DFT results

r2SCAN on r2SCAN+rVV10 geometries run on clean (10-10) surface of AlN, surface Al atom (bonded to 3 N, and to Cl of the adsorbate; level with the adsorbate-free surface's top heavy atom; Al-N 1.79 to 1.90 Å, Al-adsorbate Cl 2.26 Å; one of 2 alike) beside the adsorbed product of the step TiCl4 → TiCl3* + Cl*, coverage 1.08 × 10¹⁴ cm⁻² (remark: the product may have lower forms) finished: Bader charge on Al in the ground state = 2.39 e, Bader charge of Al with the core hole (hole charge included) = 2.63 e, range of initial-state Al 2p3/2 core-level shifts among like atoms (max − min) = 0.38 eV
DFT (r2SCAN) run on monoclinic ZrO2 in P21/c, Al on Zr's site next to Hf on Zr's site, charge -1, atom: Al with 6 O at 1.86 to 2.13 Å, part of the defect finished: ground-state Bader charge of Al = 2.52 e
r2SCAN on r2SCAN+rVV10 geometries run on bare amorphous Al2O3, surface Al atom (bonded to 3 O, and to S of the adsorbate; 0.2 Å below the adsorbate-free surface's top heavy atom) beside intact adsorbed EtSH, coverage 0.90 per nm² (remark: one small patch, and a learned potential made the glass; at best metastable, as a reacted form is lower) finished: Bader charge on Al in the ground state = 2.44 e, Bader charge of Al with the core hole (hole charge included) = 2.81 e
r2SCAN on r2SCAN+rVV10 geometries run on bare W(110) slab, Al atom (in CH3Al; bonded to C, and to 4 W of the surface) of the adsorbed product of the step AlMe2* → AlMe* + Me* (earlier: AlMe3 monomer dissociates at its bond to Me), coverage 0.88 × 10¹⁴ cm⁻² (remark: the product may have lower forms) finished: Bader charge on Al in the ground state = 1.51 e, Bader charge of Al with the core hole (hole charge included) = 0.25 e, screening electrons gained by the adsorbate with the core hole (Bader count, which overstates charge transfer) = 2.10